{"formula": "Sr3(BO3)2", "sg": "Pnnm, no. 58", "xc": "DFT (r2SCAN)", "formation energy relative to the convex hull [meV per atom]": 59, "cohesive energy per atom [eV/atom]": 6.20, "D_calc [g/cm³]": 3.95}
{"formula": "NaBaIrH6", "sg": "F-43m, no. 216", "xc": "DFT (r2SCAN)", "elastic stiffness constant C11 [GPa]": 64.2, "elastic stiffness constant C12 [GPa]": 22.5, "elastic stiffness constant C44 [GPa]": 12.7}
{"formula": "La2Cu4Ga3Al", "sg": "P-4m2, no. 115", "xc": "DFT (r2SCAN)", "interband imaginary permittivity ε″ at 0.5 eV": 69, "interband imaginary permittivity ε″ at 0.75 eV": 41, "interband imaginary permittivity ε″ at 1 eV": 29, "interband imaginary permittivity ε″ at 1.25 eV": 23, "interband imaginary permittivity ε″ at 1.5 eV": 18, "interband imaginary permittivity ε″ at 2 eV": 13}
{"formula": "Na2NiRh3F12", "sg": "R-3m, no. 166", "xc": "r²SCAN+U", "mean atomic volume [A^3/atom]": 16}
{"formula": "SrV2F12", "sg": "P-4m2, no. 115", "xc": "r²SCAN+rVV10", "energy separation between the two highest valence bands [eV]": 0.00}
{"formula": "HfCu2", "sg": "P6/mmm", "xc": "DFT (r2SCAN)", "nearest-neighbour Cu–Cu distance [Å]": 2.44, "nearest-neighbour Hf–Cu distance [Å]": 2.83}
{"formula": "Ba6Sr2RhAu", "sg": "Fm-3m", "xc": "DFT (r2SCAN)", "L* value": 76, "a* value": 3, "CIELAB b*": 3, "CIE 1976 a,b chroma": 5}
{"formula": "Ba3Ag4Sn4", "sg": "Immm, no. 71", "xc": "DFT (r2SCAN)", "mean atomic volume [A^3/atom]": 30}